First-principles data

HSE06 on r2SCAN geometries run on low-density a-InGaZnO4 (ρ = 5.53 g/cm³), O atom (bonded to 3 In and 1 Zn; 2.70 Å from the defect) at an O vacancy holding one H (charge -1; as H on metal; the missing O was bonded to 4 In; nearest metals In at 1.9 Å, In at 2.0 Å, In at 2.5 Å, In at 2.7 Å and Ga at 3.6 Å) (remark: such values missed their lab check; a learned potential made the glass; metals trap two of the electrons, and in HSE06 such forms are almost never as stable as charge +1; includes a lasting rearrangement of the glass) finished: quadrupole coupling C_Q of ¹⁷O = 0.76 MHz